Calculated properties

* hexagonal HfCo3P2 in P6/mmm: MACE-MPA-0 (machine-learned potential) volume 11.8 Å³ per atom
* orthorhombic BaSrRu2O6 in Imm2, -0.5% biaxial strain in the (001) plane: DFT-PBE volume 12.8 Å³ per atom